{"compound": "orthorhombic gallium", "space_group": "Cmcm", "system": "(110) surface, 7.9 Å thick film", "method": "SOGGA", "remark": "doubtful: it includes the strain energy of another functional's geometry", "surface energy per unit area [J/m2]": 0.56, "experiment": "Ga (Cmce): mean surface energy = 0.767 J/m² (283 to 293 K)"}
{"compound": "Hf4C3Ge", "space_group": "P63/mmc", "system": "neutral C vacancy (site 1 of 2), 48-atom cell, from the pure elements", "method": "DFT (r2SCAN)", "remark": "doubtful", "E_f [eV]": 2.52}
{"compound": "CdHgAs4", "space_group": "F222", "method": "DFT-PBEsol", "mean density of states in a window of roughly ±0.4 eV centred on EF [states/eV per atom]": 0.129, "energy relative to the composition-weighted average of CdAs2 and HgAs2 in their I4122 forms [meV atom⁻¹]": 5.563}
{"compound": "tetragonal intermetallic TiMoAl6", "space_group": "P4/mmm", "system": "neutral point defect V_{Ti}, calculated in a cell of 32 atoms", "method": "DFT (r2SCAN)", "mean density of states in a window of roughly ±0.4 eV centred on EF [states/eV per atom]": 0.340}
{"compound": "monoclinic sodium strontium orthoborate", "space_group": "P2_1/c", "system": "neutral point defect V_{Sr}, calculated in a cell of 48 atoms", "method": "hybrid DFT (HSE06)", "theoretical width of the largest electronic gap close to EF [eV]": 5.111, "theoretical energy of the lowest unoccupied state relative to the highest occupied state [eV]": 0.096, "net spin magnetic moment per cell [μ_B]": 2, "maximum local spin moment [μ_B]": 0.223}
{"compound": "Fe8N", "space_group": "I4/mmm", "system": "(101) surface, 16.5 Å film", "method": "DFT (r2SCAN)", "mean density of states in a window of roughly ±0.2 eV centred on EF [states/eV per atom]": 0.491, "spin polarization ratio near the Fermi energy [%]": -48.97, "maximum local spin moment [μ_B]": 3.099}
{"compound": "monoclinic MgSbSe2Br", "space_group": "C2/m", "system": "(010) surface, 7.9 Å thick film", "method": "DFT-PBEsol", "electron affinity χ [eV]": 4.03}
{"compound": "orthorhombic intermetallic Ir3Fe3Ni", "space_group": "Cmcm", "method": "DFT-PBEsol", "remark": "not the ground state", "volume per atom [Å³/atom]": 12.3}
{"compound": "KHSeO3", "space_group": "P-1", "system": "(110) surface, 10.0 Å film", "method": "DFT (LDA)", "surface energy per unit area [J/m2]": 0.36}
{"compound": "orthorhombic cesium sulfide", "space_group": "Pnma", "system": "(110) surface, 13.5 Å thick film", "method": "DFT (LDA)", "E_vac − E_VBM [eV]": 2.76}
{"compound": "trigonal intermetallic BaGaAl", "space_group": "P3m1", "system": "neutral point defect V_{Al}, calculated in a cell of 54 atoms", "method": "DFT (r2SCAN)", "average nearest-neighbor outward relaxation at the defect site [Å]": 0.244, "largest host-atom relaxation distance [Å]": 0.244}
{"compound": "Ta6NbWC8", "space_group": "Immm", "system": "neutral Ta vacancy (site 3 of 3), 32-atom cell", "method": "TM", "mean density of states in a window of roughly ±0.4 eV centred on EF [states/eV per atom]": 0.321}
{"compound": "trigonal copper iron aluminum oxide Cu2FeAlO4", "space_group": "P-3m1", "system": "(11-20) surface, 7.0 Å thick film", "method": "hybrid DFT (HSE06)", "electron affinity χ [eV]": 3.81}
{"compound": "Ga3Al2NP4", "system": "(010) film, about 8 Å thick (on the ordered crystal's own axes), with Sb for the outermost P", "method": "hybrid DFT (HSE06)", "theoretical Eg (direct) [eV]": 1.706}
{"compound": "SnZnSeTe", "system": "neutral point defect Sn_{Zn} in a sheet, 36-atom simulation cell, with respect to the elemental phases", "method": "r2SCAN+SOC", "remark": "doubtful: it includes the strain energy of another functional's geometry", "E_f [eV]": 1.14}
{"compound": "rhombohedral intermetallic Ba2CuZn", "space_group": "R3m", "system": "(11-20) surface, 4.5 Å thick film", "method": "DFT-PBEsol", "mean density of states in a window of roughly ±0.2 eV centred on EF [states/eV per atom]": 0.953}
{"compound": "trigonal hafnium chromium aluminum carbide Hf3CrAl2C2", "space_group": "P3m1", "system": "neutral point defect O_{i}, 32-atom simulation cell, with respect to the elemental phases", "method": "r2SCAN+rVV10", "E_f [eV]": -4.49}
{"compound": "monoclinic strontium gallium germanide Sr2Ga2Ge", "space_group": "C2/m", "system": "(010) surface, 8.4 Å thick film", "method": "optPBE-vdW", "mean density of states in a window of roughly ±0.2 eV centred on EF [states/eV per atom]": 0.683}
{"compound": "monoclinic zirconium titanium carbide Zr5TiC6", "space_group": "C2/m", "system": "(100) surface, 20.8 Å thick film", "method": "hybrid DFT (HSE06)", "mean density of states in a window of roughly ±0.2 eV centred on EF [states/eV per atom]": 0.097}
{"compound": "monoclinic ordered In0.5Ga0.5Se0.75Te0.25", "space_group": "Pm", "system": "isolated sheet, 2L", "method": "r2SCAN+D3(BJ)-ATM", "cleavage energy Ecl [J/m2]": 0.22}
{"compound": "hexagonal intermetallic Ba2Pt3Zn6", "space_group": "P-62m", "system": "(10-10) surface, 13.5 Å thick film", "method": "DFT (r2SCAN)", "mean density of states in a window of roughly ±0.2 eV centred on EF [states/eV per atom]": 0.419}
{"compound": "monoclinic YAgSSe", "space_group": "P2_1", "method": "r2SCAN+rVV10", "remark": "doubtful: it includes the strain energy of another functional's geometry", "formation energy [eV atom⁻¹]": -1.53}
{"compound": "PbCd2ZnSe4", "space_group": "Cm", "system": "(010) surface, 8.5 Å film", "method": "hybrid DFT (HSE06)", "mean nearest-neighbour (NN) spacing [Å]": 2.547, "z_max − z_min of the slab's atomic positions [Å]": 7.261, "minimum distance between any two atoms [Å]": 2.375}
{"compound": "Mg12AuIn3", "space_group": "P4/mmm", "system": "Tl substituting for In (site 1 of 2), 1 in 6", "method": "TM", "mean density of states in a window of roughly ±0.4 eV centred on EF [states/eV per atom]": 0.430}
{"compound": "orthorhombic intermetallic Mg3Ga", "space_group": "Pmmn", "system": "point defect Hg_{Ga}, substituted fraction x = 1/8", "method": "DFT-PBEsol", "substitutional energy [eV]": -0.46}
{"compound": "β-barium hexafluorozirconate", "system": "(110) surface, 15.8 Å thick film", "method": "HSE03", "electron affinity χ [eV]": 1.46}
{"compound": "monoclinic magnesium tin telluride MgSn4Te5", "space_group": "C2/m", "system": "point defect Bi_{Sn} (site 2 of 2), substituted fraction x = 1/12", "method": "DFT-PBEsol", "remark": "doubtful", "substitutional energy [eV]": 0.67}
{"compound": "orthorhombic scandium iridium boride Sc2Ir5B4", "space_group": "Fmmm", "method": "DFT (r2SCAN)", "a [Å]": 5.410, "lattice constant b [Å]": 9.437, "cell length c [Å]": 11.31}
{"compound": "tetragonal YScCu2O2Se2", "space_group": "P4mm", "system": "point defect Ca_{Y}, substituted fraction x = 1/4", "method": "hybrid DFT (HSE06)", "remark": "doubtful: it includes the strain energy of another functional's geometry", "substitutional energy [eV]": 2.20}
{"compound": "tetragonal calcium lanthanum nitride CaLa4N4", "space_group": "I4/m", "system": "(101) surface, 8.9 Å thick film", "method": "hybrid DFT (HSE06)", "theoretical bandgap energy [eV]": 0.00}
{"compound": "tetragonal intermetallic La5Ag4Cu", "space_group": "P4/mmm", "system": "(110) surface, 7.8 Å thick film", "method": "DFT (r2SCAN)", "mean nearest-neighbour (NN) spacing [Å]": 3.147, "z_max − z_min of the slab's atomic positions [Å]": 5.427, "minimum distance between any two atoms [Å]": 2.926}
{"compound": "orthorhombic nickel tin arsenide Ni2SnAs", "space_group": "Pmmn", "method": "PBEsol+DMFT", "max. long-lived d moment (PM state) [μ_B]": 0.050, "largest instantaneous d-electron local moment [μ_B]": 0.985, "quasiparticle mass enhancement factor m*/mb": 1.218}